First-principles data

InAl₇N₈ [No. 8], substitutional Co on the In site, ordered phase of the alloy by r²SCAN => shortest Co–N bond length, q = +2 1.80 angstrom, magnitude of the Co displacement from its lattice site for defect charge +2 0.02 angstrom, shortest Co–N bond length, q = 0 1.94 angstrom, magnitude of the Co displacement from its lattice site for defect charge 0 0.01 angstrom, shortest Co–N bond length, q = -1 2.00 angstrom, magnitude of the Co displacement from its lattice site for defect charge -1 0.02 angstrom
isolated slab with 5 metal-atom layers built from bulk P21/c HfO₂ in the (1̄11) orientation, peroxide-type oxygen adsorption on both sides, 4 O per side per 44 Å² cell by r2SCAN+rVV10 (remark: the same calculation in HSE06 missed its lab check; the k-mesh can miss a band edge) => bulk-referenced ionization potential (average of the two surfaces) 8.95 eV
the gas-phase dissociative ionization e⁻ + BMeBr → BBr + CH3⁺ + 2 e⁻ by PBE0-D3(BJ)//ωB97X-D3(BJ) (remark: not checked against measurements) => 0 K thermochemical threshold energy 13.10 eV
an interstitial O2 molecule in amorphous InGaZnO4, mean over sites beside voids by HISS (remark: a learned potential made the glass; not checked against measurements, and a related check on crystals missed) => (0/2−) level's depth below the conduction band minimum 1.04 eV, (0/−) level's depth below the conduction band minimum 1.24 eV, (−/2−) level's depth below the conduction band minimum 0.82 eV
monoclinic (P21/c) HfO2 with Si on 6.25% of the cation sites and uncompensated vacancies on 3.12% of the O sites, stress-free, one quasi-random Hf30Si2O62 cell by DFT-LDA (remark: not checked against measurements) => energy above the polar orthorhombic phase (Pca2_1) -59.0 meV per formula unit
an isolated pair of neutral Y and Pd atoms, lowest electronic state found, spin-unrestricted by scalar-relativistic MP2 (remark: unlike r2SCAN's) => number of excess majority-spin electrons at a distance of 0.45 Å 1
bare TiN(100), reaction [C5H4N]* + Ru(EtCp)(dmpd) → dmpd* + [C5H4N]Ru(EtCp)* (Ru(EtCp)(dmpd) = (2,4-dimethylpentadienyl)(ethylcyclopentadienyl)ruthenium) at a full inhibitor layer of pyridine (bound by pyridine → C5H4N* + ½ H2; 4.5 per nm²), less one molecule per cell,, 1.78 nm² cell, gas at 10 Pa by transition-state theory on r2SCAN+rVV10 (remark: not checked against measurements; a structure isn't fully relaxed; from a constrained structure, not a true saddle; its electronic state is in doubt; the final products' energy is unknown; with estimated vibrations) => log10 of the site-normalized net reaction rate in s⁻¹ at 150 °C, with competing channels neglected -75.7, log10 of the site-normalized net reaction rate in s⁻¹ at 250 °C, with competing channels neglected -61.6, log10 of the site-normalized net reaction rate in s⁻¹ at 350 °C, with competing channels neglected -51.9
bare tungsten(110), reaction MoCl5 → MoCl4* + Cl* at a full inhibitor layer of methanethiol (bound by MeSH → CH3S* + ½ H2; 8.1 per nm²), less one molecule per cell,, A = 1.48 nm² per cell by rev-vdW-DF2//r2SCAN+rVV10 (remark: not checked against measurements; a product has no bond to the surface, and might desorb; the reference layer relaxed to a lower form) => adsorbed-product state energy with respect to the isolated reactants -1.28 eV
aqueous conversion of C10H14N2O8²⁻ (singlet, protonated at amine N ×2) to C10H14N2O8²⁻ (singlet, closed by a hydrogen bond from an acidic OH to another of its oxygens, protonated at amine N and carboxyl O), ligand, in any protonation state: ethylenediaminetetraacetate by PBE0-D3(BJ)/SMD//B3LYP-D4 with no outer waters (remark: not checked against measurements) => ΔG⦵ at 25 °C 4.9 kJ/mol
Mo(110) surface with a 1/2 ML (2×1) oxygen overlayer in threefold sites, Cl atom (bonded to Mo; one of 2 alike) of intact adsorbed MoO2Cl2, 0.89 nm⁻² coverage by PBEsol ΔSCF on r2SCAN+rVV10 geometries (remark: its lab check passed, but had no case like this; partly dissociated, with a bond stretched by over 18%) => Cl 2p3/2 XPS peak position on a Fermi-referenced binding-energy scale calibrated with one measured line 198.04 eV
NH₂/H-terminated Si(100)-(2×1) (one of each per dimer, all NH₂ on the same side of the dimer row), Mo atom (in ClMoO2; bonded to 2 O and Cl, and to N of the surface) of the adsorbed product of the step N-H* + MoO2Cl2 → N-MoO2Cl* + HCl, 0.85 nm⁻² coverage by r2SCAN on r2SCAN+rVV10 geometries (remark: the product may have lower forms) => initial-state Bader charge of Mo (no core hole) 2.45 e
Mn at the Σ7 (21-30)[0001] symmetric tilt grain boundary in hcp Ru, substituting for Ru, 1.64 solute atoms per nm² by DFT-LDA => m_Mn, magnetic moment of the Mn solute 3.24 μB
amorphous layers of HfO₂ and SiO₂ between TiN(001) contacts with 1.7 × 10¹⁴ cm⁻² of additional oxygen, O atom (bonded to 3 Hf at 2.01 to 2.36 Å; 2.8 Å from the defect's centre; 4.3 Å into the amorphous HfO2 from the electrode's outer plane) at C on O's site (2.1 Å into the amorphous HfO2 from the electrode's outer plane) in a stack by r2SCAN ΔSCF (remark: atoms' shifts narrowly missed their lab check; one small model of the interface; includes a wider rearrangement of the stack; the oxide's binding energies are probably too high) => Fermi-level-referenced O 1s binding energy (calibrated with one measured line) 531.06 eV
single Au adatom on 1L-WSe₂, before reaction with the surface by HSE06+D3(BJ)//r2SCAN+rVV10 (remark: the same calculation in r2SCAN+rVV10 missed its lab check) => energy gain on adsorption of an isolated atom, E(slab) + E(free atom) − E(adatom/slab) 0.95 eV
amorphous 3:1:1 indium-gallium-zinc oxide, O atom (bonded to 4 In; 3.21 Å from the defect) at an O vacancy (charge +2; the missing O was bonded to 2 In, 1 Ga and 1 Zn; nearest metals Zn at 2.1 Å, In at 2.4 Å, Ga at 2.5 Å, In at 2.7 Å and Zn at 3.3 Å) by LAK on r2SCAN geometries (remark: such values missed their lab check; a learned potential made the glass; includes a lasting rearrangement of the glass; the sign means little, as η is near 1) => ¹⁷O quadrupolar coupling constant C_Q 2.06 MHz
isolated Fe⁰–Mo⁰ atom pair, spin-polarized (unrestricted), lowest state found by scalar-relativistic MP2 (remark: unlike r2SCAN's) => number of excess majority-spin electrons at a distance of 2 Å 4
AlN(0001), with three F for every four top Al atoms, band of the Al-F stretch of F bonded to Al (3 modes per cell), 1.0 nm² cell by rev-vdW-DF2 (remark: the slab has an unscreened polarization field) => average interatomic distance in the bonds that stretch 1.689 angstrom
Si–O bond-breaking step in the wet etching of SiO₂ (modeled by the Si(OH)₃-OSiH₃ cluster) by aqueous HO₂⁻ with retention of the etchant's O–O bond, 3 extra explicit H2O, [etchant] = 1 M, associative pathway by ωB97M-V/SMD//B3LYP-D4 (remark: this method missed its lab check) => electronic energy ΔE of the prereaction complex referenced to the free reactants -82.6 kJ/mol, electronic energy of the first transition state (Si-O bond formation) relative to the separated reactants -52.3 kJ/mol, relative electronic energy of the adduct intermediate (separated reactants set to zero) -73.0 kJ/mol, electronic energy of the second transition state (Si–O bond breaking) with respect to the isolated reactants -23.8 kJ/mol, ΔE_elec of the product complex vs. separated reactants -61.3 kJ/mol
isolated Ar⁰–Tl⁰ atom pair, pair energy minus the sum of the isolated-atom energies, lowest state found by scalar-relativistic PBE0 (remark: not checked against measurements) => interaction energy ΔE_int at 0.3 Å 8444.2 eV, interaction energy ΔE_int at 0.35 Å 5697.7 eV, interaction energy ΔE_int at 0.4 Å 3956.3 eV, interaction energy ΔE_int at 0.45 Å 2813.3 eV, interaction energy ΔE_int at 0.5 Å 2052.3 eV, interaction energy ΔE_int at 0.6 Å 1169.7 eV
second transition state in the aqueous cleavage of the Si-Si bond of Si(SiH3)2F-SiH3 (a cluster model of silicon) by HF2⁻, 3 further explicit waters, etchant at 1 mol/L, associative path; at this point: Si-F forms, Si-Si breaks and 2 H transfers by B3LYP-D4/C-PCM => distance between the central Si and the leaving Si 3.591 angstrom, imag. freq. (abs. value) 76 cm⁻¹, forming Si–F bond distance 2.823 angstrom, angle of the bond being formed to the leaving-group bond 90 deg
amorphous 1:2:1 indium-gallium-zinc oxide, O atom (bonded to 2 In and 2 Zn; 3.10 Å from the defect) at an O vacancy holding one H (charge -1; as H on metal; the missing O was bonded to 1 In, 1 Ga and 1 Zn; nearest metals In at 2.0 Å, Zn at 2.1 Å, Ga at 2.6 Å, Ga at 3.2 Å and Zn at 3.5 Å) by HSE06 on r2SCAN geometries (remark: such values missed their lab check; a learned potential made the glass; metals trap two of the electrons, and in HSE06 such forms are almost never as stable as charge +1; includes a lasting rearrangement of the glass) => ¹⁷O quadrupolar coupling constant C_Q 1.67 MHz
aqueous-phase Si–O bond-breaking reaction between H₃PO₄ and SiH₃-OH, 3 extra explicit H2O, [etchant] = 1 M, associative pathway by ωB97M-V/C-PCM//B3LYP-D4 (remark: this method missed its lab check; the change with temperature is unreliable) => decadic logarithm of the Eyring–Polanyi rate per bond in s⁻¹ at 80 °C with etchant at 1 mol dm⁻³ 1.9, decadic logarithm of the Eyring–Polanyi rate per bond in s⁻¹ at 160 °C with etchant at 1 mol dm⁻³ 2.3
MgO [Fm-3m], Hf on Mg's site, in its lowest form at each charge by r²SCAN (remark: not checked against measurements) => ΔV_rel (q = +2, E_F = E_V) 9.9 Å^3, Ω_rel for q = +2 with E_F at the conduction-band minimum 29.5 Å^3, change in formation energy per unit tensile biaxial strain in the (001) plane for charge state +2 with the Fermi level at the valence band maximum -144 meV/%, formation energy strain slope, uniaxial tension ∥ [110], q = +2, E_F − E_VBM = 0 -68 meV/%
gaseous GeCl2(NEt2), name: dichloro(diethylamido)germanium by r2SCAN-D4//ωB97X-D3(BJ) (remark: not checked against measurements; the ion is at best metastable) => adiabatic ionisation energy 7.33 eV
polar orthorhombic ZrO₂, K interstitial defect by DD-RSH-CAM (remark: a lower state may be missing; the carriers may be the host's own; this method missed its lab check) => (+/0) level relative to the valence band maximum 5.20 eV, (+/0) level's depth below the conduction band minimum 1.27 eV
amorphous 4:2:3 indium-gallium-zinc oxide, O atom (bonded to 4 In at 2.18 to 2.21 Å), defect-free, melt-quenched sample 4 by HSE06 on r2SCAN geometries (remark: such values missed their lab check; a learned potential made the glass) => ¹⁷O quadrupolar coupling constant C_Q 1.50 MHz
NiAl(110) (CsCl type) + 0.25 ML self-adatoms (random lattice sites), arithmetic mean, n = 2 samples, simulation cell 93 Å² in area by PBEsol + Boltzmann transport (remark: the same calculation in r2SCAN missed its lab check on pure metals) => diffusivity of surface scattering, 1 - p (0 if perfectly specular) 0.632, excess resistivity × film thickness per surface, thick-film limit, mean over current directions 8.70 μΩ cm nm, one surface's contribution to (ρ − ρ_0)d in a thick film with current along [001] 6.84 μΩ cm nm, one surface's contribution to (ρ − ρ_0)d in a thick film with current along [11̄0] 10.57 μΩ cm nm
(0001) surface of β-Si₃N₄ covered by 6.0 NH₂ and 6.0 NH per nm², reaction N-H* + Ta(NMe2)5 → N-Ta(NMe2)4* + HNMe2 (first ligand exchange), A = 1.50 nm² per surface cell by r2SCAN+rVV10 (remark: not checked against measurements) => ΔE_ads before reaction (negative if bound) -0.73 eV, net reaction energy including product desorption, from separated reactants to separated products -0.21 eV, reaction energy from separated reactants to adsorbed products, before desorption 0.33 eV
phosphosilicate glass (P/Si molar ratio 0.125, simulated as Si₃₂P₄O₇₄), reaction P-O + HF → P-F + H-O of one molecule with one P-O bond, minimum from a search over such bonds by rev-vdW-DF2 on r2SCAN+rVV10 geometries (remark: barely checked against measurements; the glass is a bond-switching model; probably about 0.2 eV too low, to judge by coupled cluster on molecules; a higher saddle may lie on the way; the H passes by way of another atom) => TS energy (relative to the isolated molecule and bare glass) 0.52 eV
HCl adsorbed on hydroxylated α-Al2O3(0001), with 15.3 bridging OH per nm², coverage 0.73 per nm², intact by RPBE-D3//r2SCAN+rVV10 (remark: not checked against measurements; at best metastable, as a reacted form is lower in r2SCAN+rVV10) => electronic adsorption energy ΔE_ads, exothermic negative -0.46 eV
HI on unpassivated, bare Ir(111), coverage 0.98 per nm², reacted: split into I (on Ir) and H (on Ir), 1 I-H bond opened by rev-vdW-DF2 (remark: the same calculation in r2SCAN+rVV10 missed its lab check; other products may be lower) => reactive adsorption energy relative to the gas-phase molecule (negative = exothermic) -2.37 eV
OH-terminated amorphous SiO₂ (4.1 OH nm⁻²), reaction O-[C6H15Si]* + MoCl5 → O-MoCl4* + [C6H15Si]Cl at a full inhibitor layer of (tert-butyl)(dimethylamino)dimethylsilane (bound by SiMe2(tBu)(NMe2) + H* → SiC6H15* + C2H7N; 2.1 per nm²), A = 1.45 nm² per cell by r2SCAN+rVV10 (remark: not checked against measurements; a higher saddle may lie on the way; one patch of a glass that a learned potential made; the slab has a lower form) => apparent activation energy relative to the separated reactants 2.44 eV, activation energy from the adsorbed state 3.15 eV